## GaCrTeO6 (P42nm), (110) surface, outermost layer 3 O, subsurface Ga2Cr2Te2O6, from the bulk band edges
HSE06 results
conduction band minimum below the vacuum level: 4.8 eV

## Cs3B6H12Se4Br (P63mc), (11-20) surface, outermost layer 2 H, subsurface Cs, from the bulk band edges
r²SCAN results
conduction band minimum below the vacuum level: 0.5 eV